r²SCAN gives the Al6Zn3La2 (21-31) surface [P-62m] an E_surf of 1.29 J/m^2.
r²SCAN predicts that the orthorhombic yttrium nickelate (301) surface has an E_surf of 1.59 J/m^2.
r²SCAN predicts that the TaMgNdCaO6 (001) surface [Pc] has an E_surf of 1.42 J/m^2.
r2SCAN+rVV10 gives the GaCu3Te4 (001) surface [I-42m] an E_surf of 0.51 J/m^2.
r²SCAN gives the ULi2Cl6 (20-21) surface [P-31m] an E_surf of 0.16 J/m^2.
r²SCAN predicts that the beta-germanium(IV) nitride (11-20) surface [P63/m] has an E_surf of 1.62 J/m^2.
r²SCAN gives the (101) surface of LaCuGa2 [Cmmm] an E_surf of 1.16 J/m^2.
GGA-PBEsol gives the rock-salt titanium monoxide (211) surface (remark: perhaps lowered by a distortion) an E_surf of 1.01 J/m^2.
r2SCAN+rVV10 predicts that the chalcopyrite BeGeAs2 (114) surface (remark: may be polar) has an E_surf of 1.18 J/m^2.
r²SCAN predicts that the Ga2Cu3Sc (0001) surface [P63/mmc] has an E_surf of 1.27 J/m^2.
r2SCAN+rVV10 gives the chalcopyrite lithium gallium telluride (102) surface an E_surf of 0.46 J/m^2.
r²SCAN gives the Al13Fe3 (10-11) surface [R3c] (nonmagnetic calculation) an E_surf of 1.39 J/m^2.
r2SCAN+rVV10 gives the (100) surface of GaSn2Bi [I-42d] an E_surf of 0.65 J/m^2.
r²SCAN predicts that the AlInN2 (110) surface [Pna21] has an E_surf of 1.89 J/m^2.
r2SCAN+rVV10 predicts that the SnAlMo3Nb3 (211) surface [Pmm2] has an E_surf of 2.70 J/m^2.
r²SCAN gives the (110) surface of HfTe4 [P4/mcc] an E_surf of 0.13 J/m^2.